## ordered Sr₀.₅Ca₂.₅P₂ in P-3m1
HSE06 results
theoretical direct gap Eg^dir: 2.76 eV
density ρ: 2.48 g/cm3

## Hg₂ScBr₅ in C2/m
r2SCAN+D4 results
theoretical direct gap Eg^dir: 2.38 eV

## HoScO₂Br₂ in P2/c
HSE06 results
remark: 4f levels left out
theoretical direct gap Eg^dir: 4.56 eV

## NaTl2InF6 in P-3m1
PBE0 results
theoretical direct gap Eg^dir: 6.27 eV
density ρ: 4.57 g/cm3
signed distance to the hull of all other phases (positive above): 80 meV/atom

## KHgBO3 in P21/m
HSE06 results
theoretical direct gap Eg^dir: 3.32 eV

## LiBiMo2O8 in I-4
HSE06 results
theoretical direct gap Eg^dir: 3.98 eV

## MgPo in F-43m
r2SCAN results
theoretical direct gap Eg^dir: 1.74 eV

## CNI in R3m
HSE06+D3 results
theoretical direct gap Eg^dir: 5.72 eV
density ρ: 3.37 g/cm3
signed distance to the hull of all other phases (positive above): 631 meV/atom

## CuPt-ordered Ga₀.₅Al₀.₅As
r2SCANh results
theoretical direct gap Eg^dir: 1.85 eV
density ρ: 4.51 g/cm3
signed distance to the hull of all other phases (positive above): 4 meV/atom

## TlBeSiF₇ in P3m1
r2SCAN0 results
theoretical direct gap Eg^dir: 7.79 eV
theoretical band gap with SOC: 7.42 eV
density ρ: 4.21 g/cm3
signed distance to the hull of all other phases (positive above): 71 meV/atom

## K₂AgAsBr₆ in Fm-3m
HSE06 results
theoretical direct gap Eg^dir: 2.63 eV

## CsAsF₆ in R-3m
HSE06 results
theoretical direct gap Eg^dir: 8.24 eV

## BaSi(PO4)2 in C2/m
HSE06 results
theoretical direct gap Eg^dir: 7.45 eV
density ρ: 3.90 g/cm3
signed distance to the hull of all other phases (positive above): -9 meV/atom

## TlBiF₄ in P-1
r2SCAN results
theoretical direct gap Eg^dir: 4.24 eV

## Sr₃BiO₃I₃ in R-3
HSE06 results
theoretical direct gap Eg^dir: 5.15 eV

## RbHfO₂F in Pmma
HSE06 results
theoretical direct gap Eg^dir: 5.95 eV

## ScSnSe₂Br in Pnma
PBE results
theoretical direct gap Eg^dir: 1.16 eV

## LuAuSe₂ in Pnma
HSE06 results
theoretical direct gap Eg^dir: 2.57 eV

## NO₂ in Im-3
HSE06 results
theoretical direct gap Eg^dir: 4.62 eV

## beta-Be(OH)₂
r2SCAN results
theoretical direct gap Eg^dir: 5.93 eV

## Mg₂SnF₆ in P-31m
HSE06 results
theoretical direct gap Eg^dir: 5.64 eV

## ZnCN2 in R-3m
HSE06 results
theoretical direct gap Eg^dir: 4.76 eV

## BiSbS₂F₂ in P2₁
HSE06 results
theoretical direct gap Eg^dir: 2.25 eV

## Tl₂PbZrSe₄ in C2/c
HSE06 results
theoretical direct gap Eg^dir: 1.81 eV